DFT results

When Mn2SeSO8 (#38) is calculated with r²SCAN, the ρ_calc is 3.842 g cm⁻³, the mean NN distance is 1.650 Å, the a-axis lattice constant is 6.784 Å, the unit cell dimension b is 5.443 Å, the lattice parameter c is 8.167 Å and the average nearest-neighbor distance around S (CN = 4) is 1.480 Å.
When selenium disulfide (SeS2) (#5) is calculated with PBE+D3(BJ), the ρ_calc is 3.342 g cm⁻³, the mean NN distance is 2.134 Å, the a-axis lattice constant is 7.575 Å, the unit cell dimension b is 4.028 Å, the lattice parameter c is 4.660 Å and the conventional unit cell angle β is 90.61 degrees.
We ran PBE on ordered Sc0.75Al0.25N (#221) and found that its ρ_calc is 4.144 g cm⁻³, its mean NN distance is 2.218 Å, its a-axis lattice constant is 4.436 Å, its average nearest-neighbor distance around Sc (CN = 6) is 2.218 Å and its average nearest-neighbor distance around Al (CN = 6) is 2.218 Å.
We ran r²SCAN on ordered Ga0.2Al0.6In0.2Sb (#8) and found that its ρ_calc is 4.768 g cm⁻³, its mean NN distance is 2.683 Å, its a-axis lattice constant is 22.94 Å, its unit cell dimension b is 4.417 Å, its lattice parameter c is 6.246 Å and its conventional unit cell angle β is 105.8 degrees.
When Ta2NbC3 (#155) is calculated with PBEsol, the ρ_calc is 12.00 g cm⁻³, the mean NN distance is 2.251 Å, the a-axis lattice constant is 5.237 Å, the lattice parameter c is 8.580 Å, the average nearest-neighbor distance around Nb (CN = 6) is 2.260 Å and the average nearest-neighbor distance around Ta (CN = 6) is 2.255 Å.
We ran PBE on ordered Mg0.25Zn0.75Ge0.5Si0.5N2 (#1) and found that its ρ_calc is 4.943 g cm⁻³, its mean NN distance is 1.861 Å, its a-axis lattice constant is 5.158 Å, its unit cell dimension b is 5.397 Å, its lattice parameter c is 6.444 Å and its average nearest-neighbor distance around Mg (CN = 4) is 2.072 Å.
When ordered Hf0.5Zr0.125Ti0.375S2 (#164) is calculated with PBE+D3(BJ), the ρ_calc is 4.951 g cm⁻³, the mean NN distance is 2.488 Å, the a-axis lattice constant is 7.068 Å, the lattice parameter c is 11.33 Å, the average nearest-neighbor distance around Zr (CN = 6) is 2.542 Å and the average nearest-neighbor distance around Ti (CN = 6) is 2.446 Å.
When ordered Al0.5In0.25Ga0.25Te0.75Se0.25 (#71) is calculated with r²SCAN, the ρ_calc is 5.757 g cm⁻³, the mean NN distance is 2.842 Å, the a-axis lattice constant is 5.844 Å, the unit cell dimension b is 5.906 Å, the lattice parameter c is 11.70 Å and the average nearest-neighbor distance around In (CN = 6) is 2.951 Å.
When Al6AsP2Sb3 (#8) is calculated with PBEsol, the ρ_calc is 3.663 g cm⁻³, the mean NN distance is 2.464 Å, the a-axis lattice constant is 7.157 Å, the unit cell dimension b is 12.40 Å, the lattice parameter c is 7.190 Å and the conventional unit cell angle β is 109.4 degrees.
When ordered AlP0.2Sb0.4As0.4 (#8) is calculated with PBEsol, the ρ_calc is 3.754 g cm⁻³, the mean NN distance is 2.472 Å, the a-axis lattice constant is 21.41 Å, the unit cell dimension b is 4.123 Å, the lattice parameter c is 5.822 Å and the conventional unit cell angle β is 105.8 degrees.
We ran PBEsol on InGaSc4N6 (#8) and found that its ρ_calc is 4.739 g cm⁻³, its mean NN distance is 2.073 Å, its a-axis lattice constant is 11.14 Å, its unit cell dimension b is 3.610 Å, its lattice parameter c is 7.818 Å and its conventional unit cell angle β is 91.11 degrees.
We ran LDA on ScInSi2O7 (C2) and found that its ρ_calc is 4.300 g cm⁻³, its mean NN distance is 1.710 Å, its a-axis lattice constant is 6.512 Å, its unit cell dimension b is 8.499 Å, its lattice parameter c is 4.688 Å and its conventional unit cell angle β is 102.5 degrees.